Within r2SCAN molecular dynamics, the recoil ejection of GeH from the surface of SH/H co-terminated Ge(100)-(2×1), one of each per dimer, SH aligned on one side of the row (COM kick to GeH along the outward normal, E_recoil = 7.901 eV, 3 Ge-Ge bonds to slab, group's Ge at depth 2.34 Å from topmost atom, A_cell = 1.28 nm², T = 0 K, one run) is found to have a kinetic energy of the GeH along the normal (at 126.38 fs) of 1.20 eV, a kinetic energy of the GeH along the normal (at 156.99 fs) of 0.93 eV, a kinetic energy of the GeH along the normal (at 190.96 fs) of 0.72 eV and a kinetic energy of the GeH along the normal (at 228.43 fs) of 0.63 eV.